Calculated properties

Formula, Space group, Case, Functional, Remark, Work function Φ [eV]
orthorhombic ErMnO3(100) slab, -, 8.2 Å slab, GGA-PBEsol, doubtful, 4.41
OsOF3, Cmcm, "sheet, 2 layers", r²SCAN+D3(BJ), -, 7.87
ytterbium platinum antimonide YbPtSb, "F-43m, #216", "(110) face, 11.5 Å slab", GGA-PBEsol, -, 3.66
intermetallic Pt7Ag2(0001) slab, "P-31m, #162", 20.7 Å slab, rev-vdW-DF2, -, 5.96
intermetallic Ru2CoAl3(101) slab, "P4/mmm, #123", 11.1 Å slab, HSE, "doubtful: the cells may be in different spin or electronic states, so their differences needn't come from the stated change", 4.06
intermetallic ZrPd5Ag2(100) slab, "I4/mmm, #139", 10.1 Å slab, GGA-PBEsol, -, 4.63
intermetallic Ti3GaAl2, -, "(100) surface slab, approximately 8 Å in thickness, {112}-oriented in the parent tetragonal frame, tin in place of the outermost aluminum", r²SCAN, -, 4.15
intermetallic Ti3W2Zn, -, "(110) surface slab, thickness of about 9 Å, with substitution of the outermost Ti by V", GGA-PBEsol, -, 4.86